Computed values

rev-vdW-DF2 predicts that the band of the Si-O stretch of O bonded to Mo and Si (mixed with the Mo-O stretch of O bonded to Mo and Si; one mode per cell) at the reacting site after the step O-MoCl4* + H2O → O-MoCl3(OH)* + HCl (earlier: MoCl5 binds at O-H and loses Cl as HCl) on SiO2(101) (α-cristobalite, 4.9 single silanols/nm²) (cell area 1.6 nm²) (remark: not checked against measurements; the product may have lower forms) has an infrared band strength per cell for out-of-plane polarisation of 360 km/mol.